First-principles data

Sc2VZn (P4/mmm); RPA@r²SCAN (remark: not the ground state; doubtful); formation enthalpy: -0.03 eV/atom